Simulation summary

* the aqueous cleavage of the Si-C bond of Si(OH)3-CH2Si(OH)3 (a cluster model of SiC or SiCO) by acid hydrolysis with H3O⁺, 3 further explicit waters, etchant at 1 mol/L, an alternative to the lowest path found, direct path with no adduct: LC-ωPBE-D3(BJ)/SMD//B3LYP-D4 (remark: this method missed its lab check; probably too high, as the hydronium must stay beside the bond) Gibbs free energy of activation ΔG‡ at 25 °C for the greatest climb from the reactants or any previously reached minimum 166.3 kJ/mol
* neutral Sc–O bond hydrolysis in ScF2(H2O)–OSc(OH)2(H2O) (Sc2O3 cluster model) in water, +3 explicit H2O, pure H2O, hydrolysis: PBE0-D3(BJ)/SMD//B3LYP-D4 (remark: this method missed its lab check; the metal has fewer neighbors than in many solids, so may react far more easily than its film; the metal may hold too few waters; ωB97M-V's barriers on metals are below measured ones; forms with a further bridge, which can be much lower, were left out) Gibbs free energy of activation ΔG‡ at 25 °C for the greatest climb from the reactants or any previously reached minimum 40.1 kJ/mol, log10(k_Eyring/s⁻¹) per bond at 25 °C in pure water 5.8
* aqueous oxidation of the Si-H bond of Si(OH)-H on an edge of a ten-atom cage cut from silicon and capped with H, as on a (100) face (a cluster model of silicon) by ClO⁻, 3 extra explicit H2O, [etchant] = 1 M, multistep oxidation pathway: ωB97M-V/C-PCM//B3LYP-D4 (remark: this method missed its lab check; only the oxidant's O transfer was searched, and its Cl transfer may be much faster) Gibbs free energy of activation ΔG‡ at 25 °C for the greatest climb from the reactants or any previously reached minimum 66.5 kJ/mol, log10 of the Eyring rate constant per bond (s⁻¹) at 25 °C and 1 M etchant 1.1
* aqueous-phase silicon–nitrogen bond scission by two HF in silicon nitride modeled as the Si(NH2)F2-NHSiH3 cluster, explicit solvation by 3 extra waters, 1 molar etchant in preassociated form, associative channel: ωB97M-V/C-PCM//B3LYP-D4 (remark: this method missed its lab check; probably overstates the barrier, as another protonated group would leave first; rough, as its top isn't a saddle; ωB97M-V's Si-N barriers are far below those from measured etch rates) Gibbs free energy of activation ΔG‡ at 25 °C for the greatest climb from the reactants or any previously reached minimum 49.7 kJ/mol, log10 of the pseudo-first-order Eyring rate constant per bond in s⁻¹ at 25 °C and 1 mol/L preassociated etchant 4.1
* the aqueous cleavage of the In-O bond of InCl2(H2O)-OIn(OH)2(H2O) (a cluster model of In2O3) by HF, 3 further explicit waters, etchant at 1 mol/L, a path on which the metal first binds the new group: PBE0-D3(BJ)/SMD//B3LYP-D4 (remark: this method missed its lab check; the metal has fewer neighbors than in many solids, so may react far more easily than its film; the metal may hold too few waters; ωB97M-V's barriers on metals are below measured ones; forms with a further bridge, which can be much lower, were left out) Gibbs free energy of activation ΔG‡ at 25 °C for the greatest climb from the reactants or any previously reached minimum 28.7 kJ/mol, log10 of the Eyring rate constant per bond (s⁻¹) at 25 °C and 1 M etchant 7.8
* the aqueous cleavage of the Si-H bond of Si(SiH3)F2-H (a cluster model of silicon) by HF2⁻ with NH4⁺, 3 further explicit waters, etchant at 1 mol/L, its parts already together, associative path: ωB97M-V/C-PCM//B3LYP-D4 (remark: this method missed its lab check) Gibbs free energy of activation ΔG‡ at 25 °C for the greatest climb from the reactants or any previously reached minimum 43.3 kJ/mol, log10 of the pseudo-first-order Eyring rate constant per bond in s⁻¹ at 25 °C and 1 mol/L preassociated etchant 5.2
* wet-etch step in which liquid water breaks the Si-H bond of the silicon model cluster Si(SiH3)3-H, direct reaction in pure water with 2 more waters included explicitly, no intermediate adduct: PBE0-D3(BJ)/SMD//B3LYP-D4 (remark: this method missed its lab check) Gibbs free energy of activation ΔG‡ at 25 °C for the greatest climb from the reactants or any previously reached minimum 142.4 kJ/mol, log10(k_Eyring/s⁻¹) per bond at 25 °C in pure water -12.1
* aqueous-phase HCl attack that cleaves the Al–O bond of the Al-silicate model cluster Al(OH)2(H2O)-OSi(OH)3, via initial addition of the incoming ligand to the metal, 1 M etchant as a preformed complex, 3 added explicit waters: LC-ωPBE-D3(BJ)/SMD//B3LYP-D4 (remark: this method missed its lab check; the metal has fewer neighbors than in many solids, so may react far more easily than its film; the metal may hold too few waters; ωB97M-V's barriers on metals are below measured ones; forms with a further bridge, which can be much lower, were left out) Gibbs free energy of activation ΔG‡ at 25 °C for the greatest climb from the reactants or any previously reached minimum 57.8 kJ/mol, log10 of the pseudo-first-order Eyring rate constant per bond in s⁻¹ at 25 °C and 1 mol/L preassociated etchant 2.7
* oxidation of the Si–Ge bond in SiH3-GeH3 (a cluster model of SiGe) by aqueous H2O2 in the presence of HF, 3 additional explicit waters, 1 M preassociated etchant, alternative (not the lowest) path, one-step oxidation: ωB97M-V/C-PCM//B3LYP-D4 (remark: this method missed its lab check; ωB97M-V's barriers for Ge and SiGe are far above those from measured etch rates) Gibbs free energy of activation ΔG‡ at 25 °C for the greatest climb from the reactants or any previously reached minimum 142.0 kJ/mol
* the aqueous cleavage of the Ge-Si bond of Ge(OH)-Si at a corner of a ten-atom cage cut from silicon and capped with H, as on a (111) face, with Si elsewhere (a cluster model of SiGe) by HF, 3 further explicit waters, etchant at 1 mol/L, direct path with no adduct: r²SCAN-D4/SMD//B3LYP-D4 (remark: this method missed its lab check; ωB97M-V's barriers for Ge and SiGe are far above those from measured etch rates) Gibbs free energy of activation ΔG‡ at 25 °C for the greatest climb from the reactants or any previously reached minimum 146.7 kJ/mol, log10 of the Eyring rate constant per bond (s⁻¹) at 25 °C and 1 M etchant -12.9
* aqueous Si-F hydrolysis on post-halogen-etch Si (Si(SiH3)3-F cluster) with H3O⁺ as the acid, 2 additional explicit water molecules, 1 M etchant, direct pathway without adduct formation: ωB97M-V/C-PCM//B3LYP-D4 (remark: this method missed its lab check; probably too high, as the hydronium must stay beside the bond) Gibbs free energy of activation ΔG‡ at 25 °C for the greatest climb from the reactants or any previously reached minimum 82.1 kJ/mol, log10 of the Eyring rate constant per bond (s⁻¹) at 25 °C and 1 M etchant -1.6
* F⁻-induced scission of the Si-Cl bond of the halogen-etched Si model cluster Si(SiH3)3-Cl in water, extra explicit waters: 6, etchant: 1 M, mechanism: associative: PBE0-D3(BJ)/SMD//B3LYP-D4 (remark: this method missed its lab check; rough, as its top isn't a saddle) Gibbs free energy of activation ΔG‡ at 25 °C for the greatest climb from the reactants or any previously reached minimum 28.5 kJ/mol, log10 of the Eyring rate constant per bond (s⁻¹) at 25 °C and 1 M etchant 7.8
* HF-mediated Si–O bond scission in the SiO2 model cluster SiF3-OSi(OH)3 in water, extra explicit waters: 2, etchant: 1 M, mechanism: associative: ωB97M-V/C-PCM//B3LYP-D4 (remark: this method missed its lab check) Gibbs free energy of activation ΔG‡ at 25 °C for the greatest climb from the reactants or any previously reached minimum 55.9 kJ/mol, log10 of the Eyring rate constant per bond (s⁻¹) at 25 °C and 1 M etchant 3.0
* cleavage of the Mo–O bond by aqueous HF2⁻ in the MoO2(OH)-OMoO2OH cluster model of MoO3, 1 additional explicit water molecule(s), 1 M etchant, pathway starting with coordination of the new group to the metal: ωB97M-V/SMD//B3LYP-D4 (remark: this method missed its lab check; the metal has fewer neighbors than in many solids, so may react far more easily than its film; the metal may hold too few waters; with so few waters the barrier may be far off; ωB97M-V's barriers on metals are below measured ones; forms with a further bridge, which can be much lower, were left out) Gibbs free energy of activation ΔG‡ at 25 °C for the greatest climb from the reactants or any previously reached minimum 32.5 kJ/mol, log10 of the Eyring rate constant per bond (s⁻¹) at 25 °C and 1 M etchant 7.1
* aqueous cleavage of the Sn-O bond of Sn(OH)3-OIn(OH)2(H2O) (a cluster model of an oxide of In, Ga, Zn or Sn, such as IGZO or ITO) by H2O2 (keeping its O-O bond), with 3 extra explicit water molecules and 1 M etchant, route where the new group first attaches to the metal: ωB97M-V/SMD//B3LYP-D4 (remark: this method missed its lab check; the metal has fewer neighbors than in many solids, so may react far more easily than its film; the metal may hold too few waters; ωB97M-V's barriers on metals are below measured ones; forms with a further bridge, which can be much lower, were left out) Gibbs free energy of activation ΔG‡ at 25 °C for the greatest climb from the reactants or any previously reached minimum 53.8 kJ/mol, log10 of the Eyring rate constant per bond (s⁻¹) at 25 °C and 1 M etchant 3.4
* hydrolysis of Si-O in SiF3-OH by water with H3PO4 assisting, in aqueous solution, extra explicit waters: 3, etchant: 1 M, mechanism: associative: ωB97M-V/C-PCM//B3LYP-D4 (remark: this method missed its lab check) Gibbs free energy of activation ΔG‡ at 25 °C for the greatest climb from the reactants or any previously reached minimum 50.1 kJ/mol, log10 of the Eyring rate constant per bond (s⁻¹) at 25 °C and 1 M etchant 4.0
* cleavage of the Ge–Si bond by aqueous NH2O⁻ in the Ge(SiH3)3-SiH3 cluster model of SiGe, 3 additional explicit water molecules, 1 M etchant, direct pathway without adduct formation: PBE0-D3(BJ)/SMD//B3LYP-D4 (remark: this method missed its lab check; rough, as its top isn't a saddle; ωB97M-V's barriers for Ge and SiGe are far above those from measured etch rates) Gibbs free energy of activation ΔG‡ at 25 °C for the greatest climb from the reactants or any previously reached minimum 152.2 kJ/mol, log10 of the Eyring rate constant per bond (s⁻¹) at 25 °C and 1 M etchant -13.9
* aqueous B(OH)2-OSi(OH)3 + H2O reaction (B-O cleavage, borosilicate glass cluster model), 1 extra explicit H2O, pure water with no added etchant, stepwise via adduct: ωB97M-V/SMD//B3LYP-D4 (remark: this method missed its lab check) Gibbs free energy of activation ΔG‡ at 25 °C for the greatest climb from the reactants or any previously reached minimum 83.0 kJ/mol, log10(k_Eyring/s⁻¹) per bond at 25 °C in pure water -1.8
* aqueous oxidation of the Si-Si bond of SiH-Si at a corner of a ten-atom cage cut from silicon and capped with H, as on a (111) face (a cluster model of silicon) by peracetic acid with HF, 3 additional explicit waters, 1 M preassociated etchant, alternative (not the lowest) path, one-step oxidation: LC-ωPBE-D3(BJ)/SMD//B3LYP-D4 (remark: this method missed its lab check) Gibbs free energy of activation ΔG‡ at 25 °C for the greatest climb from the reactants or any previously reached minimum 143.2 kJ/mol
* the aqueous cleavage of the Si-C bond of Si(OH)3-CH3 (a cluster model of a low-k organosilicate) by HF, 2 further explicit waters, etchant at 1 mol/L, a second alternative to the lowest path found, dissociative path: r²SCAN-D4/SMD//B3LYP-D4 (remark: this method missed its lab check; rough, as a constrained structure stands in for a saddle) Gibbs free energy of activation ΔG‡ at 25 °C for the greatest climb from the reactants or any previously reached minimum 161.1 kJ/mol
* cleavage of the Si–N bond of the silicon nitride cluster model Si(NH2)2(OH)-NHSiH3 by H3PO4 in aqueous solution, no added explicit water, 1 mol L⁻¹ etchant, associative reaction path: r²SCAN-D4/SMD//B3LYP-D4 (remark: this method missed its lab check; probably overstates the barrier, as another protonated group would leave first; ωB97M-V's Si-N barriers are far below those from measured etch rates) Gibbs free energy of activation ΔG‡ at 25 °C for the greatest climb from the reactants or any previously reached minimum 43.3 kJ/mol, log10 of the Eyring rate constant per bond (s⁻¹) at 25 °C and 1 M etchant 5.2
* HCl-mediated Nb–O bond scission in the Nb2O5 model cluster NbO(OH)2-ONbO(OH)2 in water, via initial addition of the incoming ligand to the metal, 1 M etchant as a preformed complex, 3 added explicit waters: ωB97M-V/SMD//B3LYP-D4 (remark: this method missed its lab check; the metal has fewer neighbors than in many solids, so may react far more easily than its film; the metal may hold too few waters; ωB97M-V's barriers on metals are below measured ones; forms with a further bridge, which can be much lower, were left out) Gibbs free energy of activation ΔG‡ at 25 °C for the greatest climb from the reactants or any previously reached minimum 37.5 kJ/mol, log10 of the pseudo-first-order Eyring rate constant per bond in s⁻¹ at 25 °C and 1 mol/L preassociated etchant 6.2
* the aqueous cleavage of the Si-H bond of SiH(NH2)2-H (a cluster model of hydrogen-rich nitride or polysilazane) by F⁻, 3 further explicit waters, etchant at 1 mol/L, an alternative to the lowest path found, associative path: ωB97M-V/C-PCM//B3LYP-D4 (remark: this method missed its lab check) Gibbs free energy of activation ΔG‡ at 25 °C for the greatest climb from the reactants or any previously reached minimum 95.1 kJ/mol
* cleavage of the Hf–O bond by aqueous OH⁻ in the Hf(OH)F2-OHf(OH)3 cluster model of HfO2, 1 M etchant, +3 explicit H2O, hydrolytic cleavage: ωB97M-V/SMD//B3LYP-D4 (remark: this method missed its lab check; the metal has fewer neighbors than in many solids, so may react far more easily than its film; the metal may hold too few waters; ωB97M-V's barriers on metals are below measured ones; forms with a further bridge, which can be much lower, were left out) Gibbs free energy of activation ΔG‡ at 25 °C for the greatest climb from the reactants or any previously reached minimum 64.8 kJ/mol, log10 of the Eyring rate constant per bond (s⁻¹) at 25 °C and 1 M etchant 1.4
* the aqueous cleavage of the Si-C bond of SiF3-C2H5 (a cluster model of a low-k film, as made or after a plasma) by acid hydrolysis with H3O⁺, 3 further explicit waters, etchant at 1 mol/L, associative path: ωB97M-V/C-PCM//B3LYP-D4 (remark: this method missed its lab check; probably too high, as the hydronium must stay beside the bond) Gibbs free energy of activation ΔG‡ at 25 °C for the greatest climb from the reactants or any previously reached minimum 196.3 kJ/mol, log10 of the Eyring rate constant per bond (s⁻¹) at 25 °C and 1 M etchant -21.6
* the aqueous oxidation of the Si-H bond of SiH2(SiH3)-H (a cluster model of silicon) by peracetic acid with HF, 3 further explicit waters, etchant at 1 mol/L, its parts already together, an alternative to the lowest path found, multistep oxidation: PBE0-D3(BJ)/SMD//B3LYP-D4 (remark: this method missed its lab check) Gibbs free energy of activation ΔG‡ at 25 °C for the greatest climb from the reactants or any previously reached minimum 122.0 kJ/mol
* aqueous silicon oxynitride etch step in which water breaks the Si-N bond of the model cluster Si(OSiH3)(NH2)2-NHSiH3 with the help of H3PO4, extra explicit waters: 3, etchant: 1 M, mechanism: associative: ωB97M-V/SMD//B3LYP-D4 (remark: this method missed its lab check; probably overstates the barrier, as another protonated group would leave first; another of the molecules may react from a side branch more easily; ωB97M-V's Si-N barriers are far below those from measured etch rates) Gibbs free energy of activation ΔG‡ at 25 °C for the greatest climb from the reactants or any previously reached minimum 62.3 kJ/mol, log10 of the Eyring rate constant per bond (s⁻¹) at 25 °C and 1 M etchant 1.9
* neutral Ge–Si bond hydrolysis in GeH2(SiH3)–SiH3 (SiGe cluster model) in water, no added explicit waters, c(etchant) = 1 mol dm⁻³, adduct-free direct pathway: ωB97M-V/C-PCM//B3LYP-D4 (remark: this method missed its lab check; ωB97M-V's barriers for Ge and SiGe are far above those from measured etch rates) Gibbs free energy of activation ΔG‡ at 25 °C for the greatest climb from the reactants or any previously reached minimum 219.3 kJ/mol, log10(k_Eyring/s⁻¹) per bond at 25 °C in pure water -25.6
* aqueous cleavage of the Si-O bond of Si(OH)3-OGe(OH)3 (a cluster model of SiGe's oxide) by HF with H3PO4, explicit solvation by 3 extra waters, 1 molar etchant in preassociated form, associative channel: ωB97M-V/SMD//B3LYP-D4 (remark: this method missed its lab check) Gibbs free energy of activation ΔG‡ at 25 °C for the greatest climb from the reactants or any previously reached minimum 59.5 kJ/mol, log10 of the pseudo-first-order Eyring rate constant per bond in s⁻¹ at 25 °C and 1 mol/L preassociated etchant 2.4
* cleavage of the Ge–Ge bond in the Ge cluster model GeH(GeH3)2-GeH3 by aqueous NH2O⁻, 3 additional explicit water molecules, 1 M etchant, direct pathway without adduct formation: ωB97M-V/SMD//B3LYP-D4 (remark: this method missed its lab check; ωB97M-V's barriers for Ge and SiGe are far above those from measured etch rates) Gibbs free energy of activation ΔG‡ at 25 °C for the greatest climb from the reactants or any previously reached minimum 125.3 kJ/mol, log10 of the Eyring rate constant per bond (s⁻¹) at 25 °C and 1 M etchant -9.2, decimal logarithm of the second-order Eyring rate coefficient per bond in dm³ mol⁻¹ s⁻¹ at 25 °C and infinite dilution -9.2
* the aqueous cleavage of the Si-C bond of Si(OH)3-CH3 (a cluster model of a low-k organosilicate) by water, 6 further explicit waters, in pure water, dissociative path: r²SCAN-D4/SMD//B3LYP-D4 (remark: this method missed its lab check) Gibbs free energy of activation ΔG‡ at 25 °C for the greatest climb from the reactants or any previously reached minimum 168.3 kJ/mol, log10(k_Eyring/s⁻¹) per bond at 25 °C in pure water -16.7
* Si–H bond scission by HF(aq) in the SiH(SiH3)2–H cluster model of Si, adduct-free direct alternative to the lowest reaction path identified, at 1 M etchant with 2 more explicit waters: PBE0-D3(BJ)/SMD//B3LYP-D4 (remark: this method missed its lab check) Gibbs free energy of activation ΔG‡ at 25 °C for the greatest climb from the reactants or any previously reached minimum 120.4 kJ/mol